DFT results

DFT-HSE06 predicts that an oxygen vacancy close to the interface between SiO$_{2}$ and the polar faces of 4H-SiC (model 3) (1.1 Å into a-SiO$_{2}$ from interface 1, SiO$_{2}$/4H-SiC(0001) (Si face), 2 Si neighbors) (remark: one site in one model; a metastable level; this method missed its lab check) has a vertical level above valence band of 4H-SiC (charge +1 to 0) of 2.32 eV, a relaxation energy after the vertical transition (charge +1 to 0) of 1.79 eV and a mass-weighted displacement ΔQ between the charge states (+1/0) of 11.6 amu^½ Å.